Simulation summary

| Crystal | System | Theory | Remark | Result |
|---|---|---|---|---|
| perovskite SrTiO3 with 1 Al for Ti and 1 Ta for Ti in 4 formula units | lowest arrangement found, stress-free, space group P4/m, pseudocubic axes a ≤ b ≤ c, single domain at 0 K and fixed strain | r²SCAN+rVV10 with PBEsol's Born charges and ε∞ | this method missed its lab check; omits the quantum motion that keeps real SrTiO3 non-polar | large-signal permittivity along c over ±1 MV/cm 99.6; field-induced polarization at 1 MV/cm along the c axis 8.73 μC cm⁻²; ESD at 1 MV/cm along c 3.43 J/cm³ |
| perovskite SrTiO3 with 2 interstitial H and 1 Sr vacancy in 8 formula units | lowest arrangement found, stress-free, space group Pm, pseudocubic axes a ≤ b ≤ c, single domain at 0 K and fixed strain | LDA | the same calculation in r2SCAN+rVV10 missed its lab check; the cell is polar, so this may be a frozen ferroelectric's response; omits the quantum motion that keeps real SrTiO3 non-polar | secant permittivity along b between ±1 MV/cm 90.9; induced dielectric polarization P_ind (E ∥ b, 1 MV/cm) 7.96 μC cm⁻²; stored energy density ∫E dP from 0 to 1 MV/cm along b 3.57 J/cm³ |
| LaLuO3 with the perovskite structure | film orientation (001), biaxial strain 0%, space group Pnma (No. 62), pseudocubic frame with a ≤ b, single domain, temperature 0 K, constant strain | PBEsol | not checked against measurements | secant permittivity along the film normal between ±1 MV/cm 28.6; P(1 MV/cm) − P(0) along the film normal 2.44 μC cm⁻²; energy density ∫E dP on charging to 1 MV/cm along the surface normal 1.22 J/cm³ |
| Al-doped rutile TiO2 with 2 Al replacing Ti and 1 O vacancy per 8 formula units | single-domain epitaxial (110) film at 0 K, biaxial strain of +1%, fixed cell, most stable of the arrangements tested, Cm phase, ideal rutile frame with a ≤ b | PBEsol | the same calculation in r2SCAN+rVV10 missed its lab check; undoped rutile TiO2 comes out much too soft | secant permittivity along the film normal between ±1 MV/cm 33.3; out-of-plane polarization change ΔP_⊥ under a field of 1 MV/cm applied in the stiffer sense 2.65 μC cm⁻²; stored energy density U (E = 1 MV/cm, out of plane, stiffer polarity) 1.30 J/cm³ |